DFT results

In3NAsSb in Cm, no. 8, Cm order with 67% unlike pairs by LDA (remark: doubtful: it includes the strain energy of another functional's geometry) -> total energy with respect to the Cm configuration with 33% unlike-atom pairs -68.53 meV/atom
Sr3Au2Sn3Pb in P1, no. 1, P1 order with 50% unlike pairs by HSE06 (remark: doubtful: it includes the strain energy of another functional's geometry) -> total energy with respect to the Cm configuration with 33% unlike-atom pairs -5.849 meV/atom
SiSbTe3 in Cm by HSE06 (remark: doubtful: it includes the strain energy of another functional's geometry) -> total energy with respect to the Cm configuration with 33% unlike-atom pairs -0.078 meV/atom
Mg3HgZn2S6 in P1, no. 1, Cm order with 40% unlike pairs by HSE06 (remark: doubtful: it includes the strain energy of another functional's geometry) -> total energy with respect to the Cm configuration with 33% unlike-atom pairs 0.285 meV/atom